First-principles data

Ba2Zn3As2O2 in I4/mmm, #139 by HSEsol => theoretical band-gap energy 0.97 eV
CsBaClI2 in Pmmm, #47 by HSE06 hybrid DFT => theoretical band-gap energy 4.54 eV
GeSiC2 in P3m1, #156 by HSE06@PBE => theoretical band-gap energy 2.60 eV
wurtzite HgSe in P63mc, on the lattice of CdSe by PBE0 => theoretical band-gap energy 0.00 eV [experiment: unstrained HgSe (F-43m): band gap = 0.0 eV (zero-gap material)]
L12 Pt3In, (111) biaxial strain, ε∥ = +1.6%, ε⊥ = 0 by DFT (PBE) => theoretical band-gap energy 0.00 eV [experiment: unstrained Pt3In (Cu3Au type, Pm-3m): band gap = 0 eV (a metal, no gap)]
MgTiNi2Bi2 in R3m, #160, (0001)-plane biaxial strain: +2% by DFT-LDA (remark: doubtful: the gap is so narrow that the bands may be crossed or inverted) => theoretical band-gap energy 0.12 eV
Zn5S3Se2 in R3m, #160 by DFT (PBEsol) => theoretical band-gap energy 1.47 eV
Sc2HfGeO7 in Cmc2_1, #36 by HSEsol => theoretical band-gap energy 3.34 eV